Benchmark for IrSi (P63/mmc)

Lattice constant a: expt.: 3.963 Å (high-temperature, InNi2 type) | calculated: r²SCAN 3.573 Å
Lattice constant c: expt.: 5.126 Å (high-temperature, InNi2 type) | calculated: r²SCAN 5.433 Å